First-principles data

We ran TPSS on N11 Si6 Y3 (P4bm) and found that its calculated band gap Eg is 3.13 eV. When O3 W1 (P4̄2₁m) is calculated with HSE06@PBE, the calculated band gap Eg is 2.79 eV. In experiments on O3 W1 (P21/c), the band gap is 2.75 eV. When Hg5 Mg1 Se3 Te3 (P3m1) is calculated with PBE+D3(BJ), the calculated band gap Eg is 0.00 eV. We ran HSEsol on ordered Ta₀.₅Nb₀.₅P (Imm2) ((010) biaxial strain, ε = -3%) and found that its calculated band gap Eg is 0.00 eV. We ran r²SCAN on O2 Sn1 (P3₁21) and found that its calculated band gap Eg is 2.41 eV. Measurements on O2 Sn1 (phase not stated) find a band gap of 3.5 eV (approximate value, undoped n-type). When Al2 Co1 Ta1 (Fmmm) (under uniaxial strain of -1.6% in the [010] direction) is calculated with GGA-PBEsol, the calculated band gap Eg is 0.00 eV. We ran GGA-PBE on Ge2 O8 Si1 Zr1 (C2) ((001) biaxial strain, ε = -3%) and found that its calculated band gap Eg is 4.23 eV. We ran HSE on willemite-II Si₃N₄ (P = 20 GPa) and found that its calculated band gap Eg is 5.62 eV. In the lab, Si3N4 (amorphous) at ambient pressure shows a band gap of 5.0 eV (298 K). When an ultrathin sheet of F2 Pb1 is calculated with HSE06@PBE, the calculated band gap Eg is 4.77 eV. When F4 Sr1 Zn1 (P4/mmm) is calculated with r²SCAN, the calculated band gap Eg is 4.77 eV. When SnGeO2 (Cmc21) is calculated with GW (G0W0 from PBE), the calculated band gap Eg is 2.01 eV. When Al1 As2 B1 (R3m) is calculated with GW (G0W0 from PBE), the calculated band gap Eg is 1.05 eV.